Formula & Symmetry & System & Theory & Remark & Result \\
\hline
Zn₇Se₆Te & Imm2, No. 44 & neutral selenium monovacancy (site 2 of 3), 28-atom supercell, elemental reference states & r²SCAN & doubtful: it includes the strain energy of another functional's geometry & formation energy 3.7 eV \\
Ag3Cu2Al3 & P3m1 & (11-20) surface, 7.1 Å film & PBEsol & - & surface energy 1.1 J/m2 \\
Sn₂GeSi₃N₈ & R3m, No. 160 & neutral silicon monovacancy, 28-atom supercell & GAM & - & net spin moment of the cell 3.994 μB; largest spin moment on one atom 0.540 μB \\
Np₂Ni₂In(1 0 0) surface & P4/mbm, No. 127 & 3.5 Å slab & HSEsol & not the ground state & density of states within about 0.2 eV of the Fermi level 0.498 states/eV per atom; spin polarisation near the Fermi level 13.03 %; largest spin moment on one atom 3.642 μB \\
L12 VRh₃ & - & substitutional titanium on the vanadium site, site fraction 1/8 & PBEsol & - & density of states within about 0.4 eV of the Fermi level 0.717 states/eV per atom \\
TiNbAlN & P6̄m2, No. 187 & neutral titanium interstitial, 32-atom supercell & r²SCAN & - & largest shift of a host atom 1.691 Å \\
SrSnS₂(0 0 1) surface & P2₁/m, No. 11 & 11.8 Å slab & PBEsol & - & mean distance to the nearest neighbour 2.780 Å; distance between the film's outermost nuclei 8.788 Å; shortest distance between two atoms 2.717 Å \\
Ti₄Nb₄Ir & I4/mmm, No. 139 & - & vdW-DF2 & - & density of states within about 0.2 eV of the Fermi level 1.506 states/eV per atom \\